DFT results

anisotropic Eliashberg theory in r2SCAN gives Mo2CuIn8 (P4/mmm) (spin-orbit: if heavy) an anisotropic Eliashberg Tc (r2SCAN, with any spin-orbit correction) of 0.0 K.
anisotropic Eliashberg theory in r2SCAN predicts that scandium titanium nitride (ScTi₄N₅) (R3̄m, #166) has an anisotropic Eliashberg Tc (r2SCAN, with any spin-orbit correction) of 8.6 K.
anisotropic Eliashberg theory in r2SCAN predicts that zirconium titanium nitride (Zr₃TiN₄) (P3̄m1, #164) has an anisotropic Eliashberg Tc (r2SCAN, with any spin-orbit correction) of 0.0 K.
anisotropic Eliashberg theory in r2SCAN predicts that V3SiC (Cmcm) (spin-orbit: if heavy) has an anisotropic Eliashberg Tc (r2SCAN, with any spin-orbit correction) of 1.0 K.
anisotropic Eliashberg theory in r2SCAN predicts that Nb4C3Cl2 (P-3m1) (spin-orbit: if heavy) has an anisotropic Eliashberg Tc (r2SCAN, with any spin-orbit correction) of 7.6 K.
anisotropic Eliashberg theory in r2SCAN predicts that CoGe2 (Fm-3m) (spin-orbit: if heavy) has an anisotropic Eliashberg Tc (r2SCAN, with any spin-orbit correction) of 2.2 K.
anisotropic Eliashberg theory in r2SCAN gives Sc₄GeS₃ (P4/mmm, #123) (spin-orbit: if heavy) an anisotropic Eliashberg Tc (r2SCAN, with any spin-orbit correction) of 3.6 K.
anisotropic Eliashberg theory in r2SCAN gives Zr5Zn2 (I4/mmm) (spin-orbit: if heavy) an anisotropic Eliashberg Tc (r2SCAN, with any spin-orbit correction) of 4.8 K.